When hafnium zirconium carbide (HfZr₂C₃) [C2/m, monoclinic] is calculated with r2SCAN, the density is 8.53 g/cm³, the energy above competing phases is 3 meV/atom, the cohesive energy is 7.79 eV/atom and the states at Fermi level is 0.13 per eV per atom. We ran r2SCAN on ZnTi₂O₄F₂ [C2, monoclinic] and found that its density is 4.27 g/cm³, its energy above competing phases is 12 meV/atom and its cohesive energy is 5.73 eV/atom. We ran r2SCAN+rVV10 on barium tantalum rhenium phosphide (BaTa₃₆Re₁₀P₄) [P4/mmm, tetragonal] and found that its density is 15.99 g/cm³, its energy above competing phases is 60 meV/atom, its cohesive energy is 8.18 eV/atom and its states at Fermi level is 0.51 per eV per atom. We ran r2SCAN+rVV10 on LaI2Cl [I4/m] and found that its density is 4.69 g/cm³, its energy above competing phases is 19 meV/atom and its cohesive energy is 4.24 eV/atom. When intermetallic Ta₂Au₆Al [C2/m, monoclinic] is calculated with r2SCAN, the density is 17.00 g/cm³, the cohesive energy is 4.60 eV/atom and the states at Fermi level is 0.183 per eV per atom. When Cr₂GeO₆ [Pmn2₁, orthorhombic] is calculated with r2SCAN, the density is 5.36 g/cm³, the energy above competing phases is 9 meV/atom, the cohesive energy is 5.15 eV/atom and the states at Fermi level is 0.08 per eV per atom. When InNbO3 [P2/c] is calculated with PBEsol, the density is 5.18 g/cm³ and the energy above competing phases is 104 meV/atom. When ThZnAsN [Pmmn, orthorhombic] is calculated with r2SCAN, the density is 7.46 g/cm³, the energy above competing phases is 79 meV/atom and the cohesive energy is 5.01 eV/atom.